Calculated properties

gas-phase dissociative ionization e⁻ + MeOCH2CH2OMe → CH3OCH2CH2OCH2⁺ (rearranged) + H + 2 e⁻, parent molecule: 1,2-dimethoxyethane / r²SCAN-D4//ωB97X-D3(BJ) / thermochemical reaction threshold ΔE(0 K) 10.17 eV
anatase TiO2 with 2 B for Ti and 1 O vacancy in 8 formula units, lowest arrangement found, stress-free / HSE06 on r²SCAN+rVV10 geometries (remark: the same calculation in r2SCAN+rVV10 missed its lab check; the rutile cell is probably only metastable; the anatase cell is probably only metastable; these methods wrongly put other TiO2 phases below rutile) / energy with the rutile phase taken as zero -102.1 meV per formula unit
α-quartz SiO2(0001) with 9.7 geminal silanols per nm², ordered monolayer of the aminosilane C16H37NSi (O-H* + R-SiMe2(NMe2) → O-SiMe2R* + HNMe2, R = dodecyl), 2.44 molecules per nm², 2 per cell / BEEF-vdW on rev-vdW-DF2 geometries (remark: not checked against measurements) / ΔE_rxn per molecule (vs uncoated surface + gas, negative if favourable) -1.21 eV
In₄AsP₃ (space group P4̄3m, no. 215), H_P, atomically ordered alloy, each species in equilibrium with its pure elemental phase / DFT-HSE06 (remark: not checked against measurements) / formation energy with the Fermi level at midgap 2.45 eV / defect charge state q (E_F at midgap) 0.00 e / defect formation energy ΔH_D,q (q = +2, E_F = E_V) 1.38 eV / defect formation energy ΔH_D,q (q = 0, E_F = E_V) 2.45 eV
bare molybdenum(110), reaction Hf(NMe2)4 → C8H23HfN4* + H* (by C-H scission; Hf(NMe2)4 = tetrakis(dimethylamido)hafnium) at a full inhibitor layer of acetic acid (bound by AcOH → C2H3O* + O* + ½ H2; 3.9 per nm²), 1.54 nm² supercell / rev-vdW-DF2//r²SCAN+rVV10 (remark: not checked against measurements; a product has no bond to the surface, and might desorb) / ΔE, separated reactants → adsorbed products -0.18 eV
AlCl₃ on the bare p(2×2)-reconstructed Si(100) surface with buckled dimers, 0.85 intact molecules per nm² / r²SCAN+rVV10 (remark: this method missed its lab check) / ΔE_ads relative to ½ Al₂Cl₆(g) -1.50 eV
GeSi3 (space group P-4m2), Br on Ge's site, an ordered alloy, with the pure elements as reservoirs / rev-vdW-DF2 with HSE06 band edges (remark: not checked against measurements) / formation energy with the Fermi level at midgap 2.60 eV / defect charge state q (E_F at midgap) 1 e
fcc Rh(111) surface with an added Rh layer whose lattice sites are randomly filled to a coverage of 0.25 ML, averaged over 2 configurations, surface cell area 100 Å² / PBEsol + Boltzmann transport (remark: the same calculation in r2SCAN missed its lab check) / surface diffuseness 1 − p (0 = fully specular) 0.868 / slope of film resistivity versus inverse thickness per surface, thick-film limit 4.53 μΩ cm nm